{"formula": "monoclinic zirconium oxide", "case": "substitutional cobalt on the zirconium site, net spin 5 μB at charge +2 and 4 μB at charge +1", "xc": "DD-r2SCAN", "remark": "the same atoms are lower as another defect; the spin is unsure; the host itself traps this carrier about as well", "charge-state transition level (+2/+1) referenced to the VBM [eV]": 0.83, "charge-state transition level (+2/+1) under the CBM [eV]": 5.18}
{"formula": "alpha-gallia", "case": "iron interstitial, charge +2, 4 unpaired electrons, no free-carrier scattering, averaged over directions", "xc": "r2SCAN + T-matrix and Boltzmann transport", "remark": "this method missed its lab check on dopants that give free carriers; the defect's scattering is probably a little low; leaves out scattering by the defect's spin or reorientation", "κL at 300 K with 1 × 10¹⁷ defects/cm³ [W/mK]": 16.3, "κL at 300 K with 1 × 10¹⁸ defects/cm³ [W/mK]": 16.3, "lattice thermal conductivity at 300 K for a defect concentration of 1 × 10¹⁹ cm⁻³ [W/mK]": 15.7, "kph (300 K, defect conc. 1e20 cm⁻³) [W/mK]": 12.5, "lattice thermal conductivity at 300 K for a defect concentration of 1 × 10²¹ cm⁻³ [W/mK]": 6.63}
{"formula": "amorphous InGaZnO4 bearing 6.9 OH groups per square nanometer", "case": "N atom (bonded to 2 H and N; accepting an H bond from O) of intact adsorbed N2H4, coverage 0.86 per nm²", "xc": "r2SCAN ΔSCF on r2SCAN+rVV10 geometries", "remark": "not checked against measurements; one small patch, and a learned potential made the glass; the surface is metastable, as it has a lower form", "N 1s core-level shift with respect to N bound to 2 H and another N in gaseous N2H4 [eV]": -1.12, "ΔBE_initial-state(N 1s) vs. N bonded to 2 H and N in N2H4(g) [eV]": 0.76, "final-state contribution to the N 1s core-level shift relative to N bonded to 2 H and N in gas-phase N2H4 [eV]": -1.88}
{"formula": "IrAl", "sg": "Pm-3m, #221", "case": "substitutional fluorine on the iridium site", "xc": "LAK + defect scattering theory", "remark": "not checked against measurements; may not be converged with the cell's size; spin-orbit coupling would change it", "dρ_0/dc (c → 0) [μΩ cm per at.%]": 30.1}
{"formula": "loss of one Cl atom from adsorbed SiCl2 to the surface, forming SiCl* and Cl*, on Si-terminated CoSi2(111)", "xc": "rev-vdW-DF2", "remark": "not checked against measurements", "ΔrE for separately adsorbed species [eV]": 0.04}
{"formula": "zinc(II) oxide", "case": "nitrogen interstitial, charge +3", "xc": "DFT (r2SCAN)", "remark": "such values missed their lab check; metastable, as the same atoms form a lower defect", "initial-state O 1s core-level binding-energy shift relative to the perfect crystal, averaged over 2 atoms 1.3 Å from the defect center [eV]": 4.19, "initial-state O 1s core-level binding energy shift relative to the pristine crystal for an atom 2.5 Å from the defect center [eV]": 1.35, "initial-state O 1s core-level binding energy shift relative to the pristine crystal for an atom 2.6 Å from the defect center [eV]": 1.32, "initial-state O 1s core-level binding-energy shift relative to the perfect crystal, averaged over 2 atoms 3.0 Å from the defect center [eV]": 1.12, "initial-state O 1s core-level binding energy shift relative to the pristine crystal for an atom 3.4 Å from the defect center [eV]": 1.41, "initial-state O 1s core-level binding energy shift relative to the pristine crystal for an atom 3.7 Å from the defect center [eV]": 1.35}
{"formula": "thermal ALD of molybdenum films on Mo(110) from MoI4, with Si2H6 as the second reactant", "case": "doses: 10 Pa for 2 s then 100 Pa for 10 s, with 5 s purges", "xc": "a mean-field microkinetic model on RPBE//rev-vdW-DF2 (worse than guessing on published processes)", "remark": "this model missed its lab check; unlimited, CVD-like growth from an endless supply of gas", "net Mo gain per ALD cycle at a substrate temperature of 300 °C [atoms/nm²]": 76, "net Mo gain per ALD cycle at a substrate temperature of 400 °C [atoms/nm²]": 1700}
{"formula": "Si0.5Ge0.5(100)-(2×1), with one H on each dimer atom, after replacing 4.9 H per nm² by I", "case": "reaction H(surface) + HI(g) → I(surface) + H2(g), 1.23 nm² cell", "xc": "r2SCAN+rVV10", "remark": "this method missed its lab check on metals; one random arrangement of the alloy", "mean energy of reaction for building up this coverage from zero [eV]": -0.93, "average reaction energy from 3.3 per nm² to this coverage [eV]": -0.81}
{"formula": "dicopper oxide", "sg": "Pn-3m, #224", "case": "substitutional nitrogen on the oxygen site next to the hydrogen interstitial, charge 0, atom: O with 4 Cu at 1.83 to 1.87 Å, 3.3 Å from the defect", "xc": "PBEsol ΔSCF on r2SCAN geometries", "remark": "such values missed their lab check", "O 1s BE shift vs. pristine crystal [eV]": -0.12}
{"formula": "bare α-Al2O3(0001)", "case": "surface Al atom (bonded to 5 O; 1.5 Å below the adsorbate-free surface's top heavy atom) beside reacted SiMe3F (split into C2H6FSi (on Al and O) and CH3 (on Al)), coverage 0.73 per nm²", "xc": "PBEsol ΔSCF on r2SCAN+rVV10 geometries", "remark": "its lab check passed, but had no case like this; its calibration, in a metal, may not carry over; other products may be lower", "Al 2p3/2 core-electron binding energy (CEBE) from the adsorbate-free substrate's vacuum level on a scale anchored to one measured line [eV]": 78.75}
{"formula": "P21/c HfO2 with 6.25% of the cations replaced by La and 3.12% by Mo", "case": "stress-free, one quasi-random Hf29La2MoO64 cell", "xc": "DFT (PBEsol)", "remark": "not checked against measurements", "pseudocubic lattice parameter, shortest axis [Å]": 5.134, "middle pseudocubic lattice parameter [Å]": 5.208, "largest of the three pseudocubic cell lengths [Å]": 5.303}
{"formula": "the reaction Ni(Me-amd)2* + H* → Ni(Me-amd)* + HMe-amd* on Si-terminated NiSi2(111)", "case": "HMe-amd: N,N'-dimethylacetamidine, Me-amd: N,N'-dimethylacetamidinate", "xc": "RPBE//rev-vdW-DF2", "remark": "the saddle is only one stage's, and another may be higher; DFT didn't follow the whole path", "activation energy relative to the separately adsorbed reactants [eV]": 1.42}
{"formula": "gaseous WO(NH2)2⁻", "case": "doublet, anion of: diamidooxotungsten", "xc": "ωB97X-D3(BJ)", "Hirshfeld atomic charge of W [e]": 0.07, "Hirshfeld atomic charge of O [e]": -0.48, "Hirshfeld charge on each NH2 ligand [e]": -0.30, "Hirshfeld spin density on W": 0.93, "Hirshfeld spin density on O": -0.02, "sum of Hirshfeld atomic spin populations within each NH2 ligand": 0.04}
{"formula": "Si(111), with one H on each top Si atom", "case": "etch step (*Si)SiH(OH)2 + H2O(g) → *SiH + SiH(OH)3(g) (H2O breaking the last Si-Si back bond), 1.15 nm² cell", "xc": "transition-state theory on r2SCAN+rVV10", "remark": "this method missed its lab check on barriers", "log10 of the gas-surface reaction rate per open site in s⁻¹ at 1 Torr and 25 °C, gas phase as the initial state": -12.9, "log10 of the gas-surface reaction rate per open site in s⁻¹ at 1 Torr and 250 °C, gas phase as the initial state": -6.5, "log10 of the gas-surface reaction rate per open site in s⁻¹ at 1 Torr and 600 °C, gas phase as the initial state": -3.0, "log10(k/s⁻¹) from the adsorbed state at 25 °C": -9.2, "log10(k/s⁻¹) from the adsorbed state at 250 °C": -0.1, "log10(k/s⁻¹) from the adsorbed state at 600 °C": 4.8}
{"formula": "BuSH adsorbed on β-Si3N4(0001) with 6.0 NH2 and 6.0 NH per nm²", "case": "coverage 0.67 per nm², intact", "xc": "rev-vdW-DF2//r2SCAN+rVV10", "remark": "not checked against measurements", "E_slab+ads − E_slab − E_ads,free [eV]": -0.46}
{"formula": "polar orthorhombic (Pca21) ZrO2 with Cd on 9.38% of the cation sites and compensating vacancies on 4.69% of the O sites", "case": "stress-free, one quasi-random Zr29Cd3O61 cell", "xc": "r2SCAN+rVV10", "remark": "not checked against measurements; the polar phase is strongly distorted", "VRH bulk modulus [GPa]": 193, "Hill-averaged shear modulus [GPa]": 75}
{"formula": "inward diffusion of O at the Al-terminated Al3Ta(110) surface", "case": "the most weakly bound atom of an adsorbed layer of 10.0 O atoms/nm² (7 per cell), with the others left on the surface, from its most stable site up to 2.15 Å deep to that 2.15 to 5 Å deep", "xc": "rev-vdW-DF2", "remark": "not checked against measurements; metastable, as a structure with another adatom moved lies over 1 eV lower", "effective barrier for the overall process, ZPE not included [eV]": 1.98, "zero-point energy correction to the barrier [eV]": -0.01, "pre-exponential factor at 300 °C [s⁻¹]": 5.1e+12}
{"formula": "the gas-phase ion-pair formation e⁻ + SnMeBr2 → SnBr2⁻ + CH3⁺ + e⁻", "xc": "CCSD(T)//ωB97X-D3(BJ)", "remark": "not checked against measurements", "minimum energy thermochemically required for the reaction at 0 K [eV]": 9.06}
{"formula": "clean germanium (111) surface with a 2×2 array of adatoms", "case": "neutral B atom on Ge's site, 1.66 nm² cell", "xc": "RPBE//r2SCAN+rVV10", "remark": "r2SCAN+rVV10 missed its lab check", "segregation energy from the sixth atomic layer to an adatom's place (negative if favourable) [eV]": 1.29, "segregation energy from the sixth atomic layer to the top atomic layer (a site that bears an adatom) (negative if favourable) [eV]": 1.02, "segregation energy from the sixth atomic layer to the top atomic layer (a threefold site) (negative if favourable) [eV]": 0.56, "6th-to-2nd-layer segregation energy, negative when segregation is favoured [eV]": -0.07, "segregation energy from the sixth atomic layer to the third atomic layer, negative if favourable [eV]": -0.20}
{"formula": "the reaction SiH4* + Cl* → SiH3* + HCl* on Co/Si-terminated CoSi(100) precovered with 8.5 Cl per nm²", "case": "1.17 nm² cell", "xc": "harmonic transition-state theory on rev-vdW-DF2", "remark": "this method missed its lab check on clean surfaces' barriers; the surface itself rearranges; the barrier may be too high, as the path starts above the reactants' lowest state; the layer rearranges into a higher form than its reference, and a lower one may exist", "log₁₀(k_−1/s⁻¹), reverse step, per site with θ = 1 for each reacting adsorbate, T = 300 °C": -7.1}
{"formula": "hafnium orthosilicate", "sg": "I41/amd, #141", "case": "silicon monovacancy, net spin 3 μB at charge +1 and 2 μB at charge 0", "xc": "hybrid DFT (HSE06)", "remark": "the same atoms are lower as another defect; the spin is unsure; the carrier changes its orbital on the way; a real capture probably passes through an excited state; from an extrapolated curve; such barriers missed their lab check, and real ones can be far lower", "ΔEb for hole capture, q = 0 (classical, from potential energy curves along the configuration coordinate) [eV]": 0.00}
{"formula": "Si-Si scission by H2O(l) (Si model cluster: SiH2(OH)-SiH3)", "case": "3 further explicit waters, in pure water, direct path with no adduct", "xc": "LC-ωPBE-D3(BJ)/SMD//B3LYP-D4", "remark": "this method missed its lab check; in ωB97M-V/SMD it lies below a neighboring minimum, so is no barrier from that side", "Gibbs free energy of TS2 (2 H transfers) relative to the separated reactants at 25 °C [kJ/mol]": 89.7}
{"formula": "indium zinc oxide (amorphous, 5 In per 1 Zn)", "case": "O atom (bonded to 2 In and 2 Zn; to 3 In and 1 Zn without the defect; 2.93 Å from the defect) at an O vacancy holding two H (charge 0; as two H on metals; the missing O was bonded to 4 In and 1 Zn; nearest metals Zn at 1.7 Å, In at 2.4 Å, In at 2.6 Å, In at 2.7 Å and In at 2.7 Å)", "xc": "DFT (r2SCAN)", "remark": "such values missed their lab check; a learned potential made the glass", "C_Q (e²qQ/h) of ¹⁷O [MHz]": -1.90, "η (EFG)": 0.78}
{"formula": "an O vacancy in amorphous In-Ga oxide (In:Ga = 3:1)", "case": "180-atom sample no. 4", "xc": "DD-PBE0 + transition-state theory with r2SCAN prefactors", "remark": "a learned potential made the glass; not checked against measurements; the highest saddle's energy is only estimated; corrected for the glass's own relaxation; a lower path may be missing", "activation energy for defect diffusion (charge +2, 100–400 °C) [eV]": 1.10, "Arrhenius pre-exponential of the diffusivity as log10(D0 in cm²/s), q = +2, T = 100–400 °C": -2.0}